Calculated properties

Compound	Case	Method	Remark	Result
N on O's site near the interface of amorphous HfO2 on amorphous InGaZn4O7	0.7 Å into the amorphous HfO2 from interface 2, at a site bonded to 3 Hf	hybrid DFT (HSE06)	one site in one model; one charge is only metastable; the defect moves or rebonds away from this site; includes a wider rearrangement of the stack; not converged with the cell's size; its depth differs with its charge; this method missed its lab check	(+4/+3) charge transition level above the a-InGaZn4O7 VBM 2.83 eV; (+4/+3) charge transition level below the CBM of amorphous InGaZn4O7 -0.36 eV; (+4/+3) charge transition level above the a-HfO2 VBM 2.83 eV; (+4/+3) charge transition level below the CBM of amorphous HfO2 2.72 eV
near-interface C_O plus H in an a-Al2O3/a-InGaZn4O7 stack	a-InGaZn4O7 side of interface 1, d = 6.6 Å	DFT (r2SCAN)	one site in one model; one charge is only metastable; the passivant doesn't stay bonded at the defect; includes a wider rearrangement of the stack; an unsure charge correction; its depth differs with its charge; the same calculation in HSE06 missed its lab check	(+5/+4) charge transition level above the a-InGaZn4O7 VBM 2.47 eV